monoclinic Ti2Ta2Nb2C3 in C2/m, monoclinic, +1.5% (001) biaxial strain, out-of-plane dimension fixed by GGA-PBEsol -> electronic density of states near the Fermi level (within about 0.2 eV) 0.505 states/eV per atom, energy difference ΔE with respect to the unstrained lattice 9.642 meV per atom, half-trace of the in-plane stress tensor (compression negative) 7.503 GPa
monoclinic WCl3Br in C2/m, monoclinic by PBE0 -> computed minimum direct band gap 2.023 eV
monoclinic TiSn3S6Se2 in C2, monoclinic by HSE03 -> computed minimum direct band gap 0.790 eV
rhombohedral SrSb2O4 in R-3m, rhombohedral by GGA-PBEsol -> computed band gap E_g 2.08 eV